| formula | case | functional | remark | activation barrier (from the adsorbed state) [eV] | transition-state energy (relative to the separated reactants) [eV] | reverse barrier (from the adsorbed products) [eV] |
|---|---|---|---|---|---|---|
| hydroxylated α-cristobalite SiO$_2$(101) (single silanols, 4.9 OH/nm²) | reaction O-BMe2* + NH3 → O-BMe(NH2)* + CH4 (co-reactant's ligand exchange; following O-H* + BMe3 → O-BMe2* + CH4; the grafted B is bonded to one O of the surface), 1.63 nm² cell | HSE06-D3(BJ)//r²SCAN+rVV10 with a CCSD(T) cluster correction | r2SCAN+rVV10 missed its lab check on barriers | 1.87 | 0.86 | 2.31 |